Simulation summary

4H-SiC (P6_3mc), Pt_Si defect, hexagonal Si site, spin moment 0 μB in charge state +2 and 1 μB in charge state +1 | DD-r2SCAN (remark: such values missed their lab check) | PL band width W(0 K) for electron capture by the +2 state 0.36 eV
monoclinic HfO2, W_Hf defect, net magnetization 2 μB (q = 0), 3 μB (q = -1) | DFT-HSE06 (remark: the host also self-traps holes; such values missed their lab check) | free-to-bound emission linewidth at 0 K (hole capture in charge state -1) 0.50 eV
beta-Si3N4 (P63/m), vanadium (V, which isn't a vacancy) on Si's site, net spin 0 μB at charge +1 and 1 μB at charge 0 | DD-r2SCAN (remark: such values missed their lab check) | PL band width W(0 K) for electron capture by the +1 state 0.66 eV
wurtzite GaN (P6_3mc), Cu_Ga defect, net magnetization 3 μB (q = +1), 2 μB (q = 0) | DFT-r2SCAN (remark: such values missed their lab check) | PL band width W(0 K) for electron capture by the +1 state 0.32 eV
diamond cubic Si (Fd-3m), V_Si–O_i pair, net magnetization 0 μB (q = 0), 1 μB (q = -1) | DD-r2SCAN (remark: such values missed their lab check) | PL band width W(0 K) for electron capture by the 0 state 0.12 eV | free-to-bound emission linewidth at 0 K (hole capture in charge state -1) 0.10 eV